Computed values

| formula | space group | functional | remark | result |
|---|---|---|---|---|
| Sn4PbSeTe4 | R3m | r²SCAN+rVV10 | doubtful: the gap is so narrow that the bands may be inverted | mean electron mass 0.17 m_e |
| InBiS | P21/m | DFT (LDA) | - | density of states within about 0.2 eV of the Fermi level 0.160 states/eV per atom |
| CdIn2SiAs4 | I-42m | DFT-PBEsol | - | lowest optical phonon at the zone centre (negative if imaginary) 46.21 cm⁻¹; mean lattice thermal conductivity at 300 K 8.095 W/(m K); lattice thermal conductivity across the c axis at 300 K 8.267 W/(m K); lattice thermal conductivity along the c axis at 300 K 7.753 W/(m K); mean lattice thermal conductivity at 300 K with a single isotope of each element 8.174 W/(m K) |
| Cu2AuSbSe4 | I-42m | PET-OMat-S (machine-learned potential) | - | elastic constant C44 23.97 GPa; highest zone-centre vibration of the computed cell 192.8 cm⁻¹; Poisson's ratio (Hill average) 0.369; longitudinal speed of sound in a polycrystal 3.564 km/s; transverse speed of sound in a polycrystal 1.623 km/s; elastic Debye temperature 187.1 K |